{"formula": "ZrOTe", "sg": "P4/nmm", "case": "2D sheet, number of layers: 2", "xc": "rVV10", "cleavage energy [J/m2]": 0.45}
{"formula": "GaAlO3", "sg": "P21/m", "xc": "DFT-PBEsol", "volume [Å³/atom]": 10.7}
{"formula": "Ni3Au2CuSn6", "sg": "P-31m", "case": "(10-10) face, t_film = 12.2 Å", "xc": "r2SCAN+rVV10", "work function [eV]": 4.67}
{"formula": "V3FeGaSe8", "sg": "R3m", "case": "neutral Se vacancy (next to 1 Fe, 1 Ga and 2 V), 26-atom cell, from the pure elements", "xc": "DFT-PBEsol", "defect formation energy [eV]": 2.27}
{"formula": "SnGeBi2Te5", "sg": "R3m", "case": "neutral Ge-on-Sn antisite, pure-element reservoirs, 36-atom supercell", "xc": "rVV10", "defect formation energy [eV]": 0.38}
{"formula": "SiGe2", "sg": "C222_1", "xc": "PET-OMAD-S (machine-learned potential)", "energy of formation [eV/atom]": 0.14}
{"formula": "VIrRh2", "sg": "P4/mmm", "case": "neutral C interstitial, pure-element reservoirs, 32-atom supercell", "xc": "DFT-PBEsol", "defect formation energy [eV]": 1.18}
{"formula": "YSi2", "sg": "P6/mmm", "case": "Sn substituting for Y, 1 in 8", "xc": "DFT-r2SCAN", "substitution energy [eV]": 4.05}
{"formula": "CoCl3", "sg": "R-3", "case": "sheet, 3 layers", "xc": "HSE12s", "calculated band gap [eV]": 3.73}
{"formula": "Cd5ZnS2Te4", "sg": "P1", "case": "neutral O interstitial, pure-element reservoirs, 24-atom supercell", "xc": "PBEsol+D3(BJ)", "remark": "doubtful: it includes the strain energy of another functional's geometry", "defect formation energy [eV]": -0.74}
{"formula": "ordered HfSnS1.5Se2.5", "sg": "P3m1", "case": "Bi substitutional on Se (site 3 of 5), 1-in-15 replacement", "xc": "MACE-MPA-0+D3(BJ) (machine-learned potential)", "substitution energy [eV]": 2.24}
{"formula": "CaLaPt4Sn2", "sg": "P-6m2", "xc": "DFT-r2SCAN", "lattice constant a [Å]": 4.572, "lattice constant c [Å]": 9.396}
{"formula": "Ti2VMo5", "sg": "I4/mmm", "case": "Ta substituting for V, 1 in 4", "xc": "DFT-HSE06", "density of states within about 0.4 eV of the Fermi level [states/eV per atom]": 0.858}
{"formula": "Li2ScMnSe4", "sg": "P2/m", "case": "As substitutional on Se (next to 3 Li, 2 Mn and 1 Sc), 1-in-16 replacement", "xc": "DFT-HSE06", "density of states within about 0.4 eV of the Fermi level [states/eV per atom]": 0.160, "spin polarisation near the Fermi level [%]": 87.96, "net spin moment of the cell [μB]": 15, "largest spin moment on one atom [μB]": 4.294}
{"formula": "TiNb3Ga2", "sg": "Cmmm", "case": "(0 1 0) face, t_film = 13.0 Å", "xc": "DFT-PBEsol", "surface energy [J/m2]": 1.84}
{"formula": "Ag3PSe4", "sg": "Pmn2_1", "case": "Bi substitutional on Se (site 1 of 3), 1-in-16 replacement", "xc": "HISS", "calculated widest gap near the Fermi level [eV]": 0.833, "calculated gap between filled and empty levels [eV]": 0.833, "net spin moment of the cell [μB]": 1, "largest spin moment on one atom [μB]": 0.283}